DFT results

| formula | system | functional | remark | result |
|---|---|---|---|---|
| amorphous indium-gallium oxide (1:5 In:Ga) | hydroxyl's O at interstitial H (charge -1; with two electrons trapped on metals) | HSE06 ΔSCF on r²SCAN geometries | a learned potential made the glass; some sites include a lasting rearrangement of the glass; most sites are probably less stable than at charge +1 | scatter (1σ) of the core-level O 1s binding-energy shift (over 8 sites) 0.40 eV |
| low-density a-InGaZnO₄ (ρ = 5.53 g/cm³) | O atom (of those within 4 Å) whose 1s level changes most at an O vacancy (charge +2) | HSE06 ΔSCF on r²SCAN geometries | not checked against measurements; a learned potential made the glass; some sites include a lasting rearrangement of the glass | scatter (1σ) of the core-level O 1s binding-energy shift (over 32 sites) 0.60 eV |
| amorphous indium-gallium oxide (1:2 In:Ga) | O atom (of those within 4 Å) whose 1s level changes most at an O vacancy (charge +2) | HSE06 ΔSCF on r²SCAN geometries | not checked against measurements; a learned potential made the glass; some sites include a lasting rearrangement of the glass | scatter (1σ) of the core-level O 1s binding-energy shift (over 8 sites) 0.53 eV |
| amorphous In-Zn oxide (In:Zn = 1:5) | hydroxyl's O at interstitial H (charge +1) | HSE06 ΔSCF on r²SCAN geometries | a learned potential made the glass; most sites include a lasting rearrangement of the glass | scatter (1σ) of the core-level O 1s binding-energy shift (over 8 sites) 0.44 eV |
| non-crystalline In–Ga–Zn oxide with [In]:[Ga]:[Zn] = 4:1:1 | O atom (of those within 4 Å) whose 1s level changes most at an O vacancy (charge +2) | HSE06 ΔSCF on r²SCAN geometries | not checked against measurements; a learned potential made the glass; some sites include a lasting rearrangement of the glass | scatter (1σ) of the core-level O 1s binding-energy shift (over 16 sites) 0.34 eV |
| non-crystalline In–Ga–Zn oxide with [In]:[Ga]:[Zn] = 2:1:1 | O atom (of those within 4 Å) whose 1s level changes most at an O vacancy holding one H (charge +1) | HSE06 ΔSCF on r²SCAN geometries | not checked against measurements; a learned potential made the glass; some sites include a lasting rearrangement of the glass | scatter (1σ) of the core-level O 1s binding-energy shift (over 20 sites) 0.38 eV |
| amorphous gallium-zinc oxide (1:2 Ga:Zn) | O atom (of those within 4 Å) whose 1s level changes most at an O vacancy holding one H (charge -1; with two electrons trapped on metals) | LAK ΔSCF on r²SCAN geometries | not checked against measurements; a learned potential made the glass; some sites may ionize in a larger cell; some sites include a lasting rearrangement of the glass; most sites are probably less stable than at charge +1 | scatter (1σ) of the core-level O 1s binding-energy shift (over 5 sites) 0.44 eV |
| amorphous In-Ga-Zn oxide (In:Ga:Zn = 1:4:1) | hydroxyl's O at interstitial H (charge +1) | HSE06 ΔSCF on r²SCAN geometries | a learned potential made the glass; some sites include a lasting rearrangement of the glass | scatter (1σ) of the core-level O 1s binding-energy shift (over 8 sites) 0.42 eV |
| amorphous Ga-Zn oxide (Ga:Zn = 1:5) | O atom (of those within 4 Å) whose 1s level changes most at interstitial H (charge -1) | LAK ΔSCF on r²SCAN geometries | not checked against measurements; a learned potential made the glass; some sites include a lasting rearrangement of the glass; most sites probably have a lower form | scatter (1σ) of the core-level O 1s binding-energy shift (over 8 sites) 0.56 eV |
| amorphous indium-zinc oxide (1:1 In:Zn) | hydroxyl's O at interstitial H (charge +1) | LAK ΔSCF on r²SCAN geometries | a learned potential made the glass; some sites aren't minima in HSE06; most sites include a lasting rearrangement of the glass | scatter (1σ) of the core-level O 1s binding-energy shift (over 15 sites) 0.50 eV |
| amorphous Ga₂O₃ | hydroxyl's O at interstitial H (charge -1; with two electrons trapped on metals) | r²SCAN ΔSCF | a learned potential made the glass; most sites include a lasting rearrangement of the glass; most sites are probably less stable than at charge +1 | scatter (1σ) of the core-level O 1s binding-energy shift (over 16 sites) 0.56 eV |
| non-crystalline In–Ga–Zn oxide with [In]:[Ga]:[Zn] = 1:2:1 | hydroxyl's O at an O vacancy holding two H (charge +2) | r²SCAN ΔSCF | a learned potential made the glass; some sites include a lasting rearrangement of the glass | scatter (1σ) of the core-level O 1s binding-energy shift (over 4 sites) 0.51 eV |
| amorphous In-Zn oxide (In:Zn = 5:1) | O atom (of those within 4 Å) whose 1s level changes most at an O vacancy (charge +2) | r²SCAN ΔSCF | not checked against measurements; a learned potential made the glass; some sites aren't minima in HSE06; some sites include a lasting rearrangement of the glass | scatter (1σ) of the core-level O 1s binding-energy shift (over 8 sites) 0.31 eV |
| amorphous gallium-zinc oxide (5:1 Ga:Zn) | hydroxyl's O at interstitial H (charge +1) | r²SCAN ΔSCF | a learned potential made the glass; some sites include a lasting rearrangement of the glass | scatter (1σ) of the core-level O 1s binding-energy shift (over 8 sites) 0.31 eV |
| amorphous In-Ga-Zn oxide (In:Ga:Zn = 4:2:3) | hydroxyl's O at interstitial H (charge +1) | LAK ΔSCF on r²SCAN geometries | a learned potential made the glass; some sites aren't minima in HSE06; some sites include a lasting rearrangement of the glass | scatter (1σ) of the core-level O 1s binding-energy shift (over 23 sites) 0.36 eV |
| non-crystalline In–Ga–Zn oxide with [In]:[Ga]:[Zn] = 1:3:6 | O atom (of those within 4 Å) whose 1s level changes most at an O vacancy (charge +2) | LAK ΔSCF on r²SCAN geometries | not checked against measurements; a learned potential made the glass; some sites aren't minima in HSE06; some sites include a lasting rearrangement of the glass | scatter (1σ) of the core-level O 1s binding-energy shift (over 17 sites) 0.48 eV |
| amorphous indium-zinc oxide (1:3 In:Zn) | hydroxyl's O at an O vacancy holding two H (charge +2) | HSE06 ΔSCF on r²SCAN geometries | a learned potential made the glass | scatter (1σ) of the core-level O 1s binding-energy shift (over 4 sites) 0.12 eV |
| non-crystalline In–Ga–Zn oxide with [In]:[Ga]:[Zn] = 3:1:2 | hydroxyl's O at an O vacancy holding two H (charge +2) | HSE06 ΔSCF on r²SCAN geometries | a learned potential made the glass; some sites include a lasting rearrangement of the glass | scatter (1σ) of the core-level O 1s binding-energy shift (over 5 sites) 0.41 eV |
| amorphous In-Ga-Zn oxide (In:Ga:Zn = 5:1:6) | O atom (of those within 4 Å) whose 1s level changes most at an O vacancy holding one H (charge +1) | LAK ΔSCF on r²SCAN geometries | not checked against measurements; a learned potential made the glass; some sites include a lasting rearrangement of the glass | scatter (1σ) of the core-level O 1s binding-energy shift (over 12 sites) 0.34 eV |
| amorphous gallium-zinc oxide (1:1 Ga:Zn) | O atom (of those within 4 Å) whose 1s level changes most at an O vacancy holding one H (charge -1; with two electrons trapped on metals) | HSE06 ΔSCF on r²SCAN geometries | not checked against measurements; a learned potential made the glass; most sites are probably less stable than at charge +1 | scatter (1σ) of the core-level O 1s binding-energy shift (over 6 sites) 0.63 eV |
| amorphous In₂O₃ | O atom (of those within 4 Å) whose 1s level changes most at an O vacancy (charge +2) | LAK ΔSCF on r²SCAN geometries | not checked against measurements; a learned potential made the glass; some sites aren't minima in HSE06; some sites include a lasting rearrangement of the glass | scatter (1σ) of the core-level O 1s binding-energy shift (over 16 sites) 0.43 eV |
| non-crystalline In–Ga–Zn oxide with [In]:[Ga]:[Zn] = 1:3:2 | hydroxyl's O at interstitial H (charge +1) | r²SCAN ΔSCF | a learned potential made the glass | scatter (1σ) of the core-level O 1s binding-energy shift (over 21 sites) 0.38 eV |
| non-crystalline In–Ga–Zn oxide with [In]:[Ga]:[Zn] = 2:1:2 | O atom (of those within 4 Å) whose 1s level changes most at an O vacancy (charge +2) | LAK ΔSCF on r²SCAN geometries | not checked against measurements; a learned potential made the glass; some sites include a lasting rearrangement of the glass | scatter (1σ) of the core-level O 1s binding-energy shift (over 16 sites) 0.52 eV |
| amorphous indium-gallium oxide (2:1 In:Ga) | O atom (of those within 4 Å) whose 1s level changes most at interstitial H (charge -1) | r²SCAN ΔSCF | not checked against measurements; a learned potential made the glass; some sites include a lasting rearrangement of the glass; most sites probably have a lower form | scatter (1σ) of the core-level O 1s binding-energy shift (over 8 sites) 0.35 eV |
| amorphous Ga-Zn oxide (Ga:Zn = 2:1) | hydroxyl's O at interstitial H (charge -1; with two electrons trapped on metals) | r²SCAN ΔSCF | a learned potential made the glass; most sites include a lasting rearrangement of the glass; most sites are probably less stable than at charge +1 | scatter (1σ) of the core-level O 1s binding-energy shift (over 6 sites) 0.49 eV |
| non-crystalline In–Ga–Zn oxide with [In]:[Ga]:[Zn] = 2:3:1 | O atom (of those within 4 Å) whose 1s level changes most at interstitial H (charge -1) | r²SCAN ΔSCF | not checked against measurements; a learned potential made the glass; some sites include a lasting rearrangement of the glass; most sites probably have a lower form | scatter (1σ) of the core-level O 1s binding-energy shift (over 8 sites) 0.44 eV |
| amorphous In-Ga oxide (In:Ga = 1:1) | hydroxyl's O at interstitial H (charge +1) | LAK ΔSCF on r²SCAN geometries | a learned potential made the glass; some sites include a lasting rearrangement of the glass | scatter (1σ) of the core-level O 1s binding-energy shift (over 16 sites) 0.39 eV |
| amorphous In-Ga-Zn oxide (In:Ga:Zn = 5:1:3) | O atom (of those within 4 Å) whose 1s level changes most at an O vacancy (charge +2) | r²SCAN ΔSCF | not checked against measurements; a learned potential made the glass; some sites aren't minima in HSE06; some sites include a lasting rearrangement of the glass | scatter (1σ) of the core-level O 1s binding-energy shift (over 16 sites) 0.33 eV |
| amorphous indium-gallium oxide (3:1 In:Ga) | hydroxyl's O at interstitial H (charge +1) | r²SCAN ΔSCF | a learned potential made the glass; some sites aren't minima in HSE06; some sites include a lasting rearrangement of the glass | scatter (1σ) of the core-level O 1s binding-energy shift (over 16 sites) 0.30 eV |
| amorphous indium-zinc oxide (2:1 In:Zn) | O atom (of those within 4 Å) whose 1s level changes most at an O vacancy holding one H (charge -1; with two electrons trapped on metals) | LAK ΔSCF on r²SCAN geometries | not checked against measurements; a learned potential made the glass; most sites may ionize in a larger cell; some sites aren't minima in HSE06; most sites include a lasting rearrangement of the glass; most sites are probably less stable than at charge +1 | scatter (1σ) of the core-level O 1s binding-energy shift (over 4 sites) 0.38 eV |
| non-crystalline In–Ga–Zn oxide with [In]:[Ga]:[Zn] = 2:2:1 | hydroxyl's O at interstitial H (charge +1) | LAK ΔSCF on r²SCAN geometries | a learned potential made the glass; some sites include a lasting rearrangement of the glass | scatter (1σ) of the core-level O 1s binding-energy shift (over 32 sites) 0.36 eV |